1. (130)-oriented RbAuUSe₃ surface in Cmcm, #63, Au termination above Rb: r2SCAN+rVV10 directionally averaged tensile surface stress 0.2 N/m
2. (10-11)-oriented TiMoC₂ surface in R-3m, #166, C termination above Mo and, on the other side, Ti termination above C: DFT (r2SCAN) mean surface energy γ 2.86 J m⁻², average of the principal surface stresses (mean of both faces, tension positive) -0.2 N/m
3. hafnium dioxide in Pca2₁, #29, Hf-site K: r2SCAN with HSE06 band edges unpaired electron count at charge -1 0.00, unpaired electron count at charge -2 1, unpaired electron count at charge -3 0.00
4. CsK₂Ho(PO₄)₂ in P-3m1, #164, missing K atom: r2SCAN with HSE06 band edges (remark: further charges may be stable) zero-phonon line for electron capture in charge state 0 5.19 eV, Franck–Condon shift for electron capture at charge 0 1.39 eV, mean phonon energy Eph for capture of an electron by the 0 charge state 83 meV, classical barrier for nonradiative electron capture in the 0 charge state 2.61 eV, luminescence peak if a centre of charge 0 captures an electron radiatively 3.80 eV, photoluminescence linewidth at 300 K for recombination of a conduction-band electron with the defect in charge state 0 0.83 eV
5. 3R-molybdenum(IV) selenide, Mo antisite on the Se site, Wyckoff site 3a, x = 0, y = 0, z = 0.42: r2SCAN+rVV10 with HSE06 band edges ε(+/0) − Ev 0.25 eV, donor ionization energy (+/0) 1.16 eV, acceptor ionization energy (0/−) 0.68 eV, Ec − ε(0/−) 0.72 eV
6. 4H-carborundum, Mg in an interstitial position: hybrid DFT (HSE06) (remark: further charges may be stable) ε(2+/+) − Ev 2.95 eV, Ec − ε(2+/+) 0.19 eV, donor ionization energy (+/0) 0.05 eV
7. BiCu3O2(SeO3)2Cl in Pmmn: r2SCAN+rVV10 calculated bandgap in the monolayer limit 1.00 eV, calculated monolayer bandgap with SOC 0.97 eV
8. sinoite (disilicon dinitride oxide), complex formed by a missing N atom and N-site C: PBE0 (remark: C_N–v_N(0) can rearrange into a lower defect; C_N–v_N can rearrange into a lower defect) acceptor ionization energy (0/−) 4.29 eV